DFT results

Task: estimate the CAM-B3LYP result for O8PbZn7 [P3m1].
Answer: calculated band gap 5.29 eV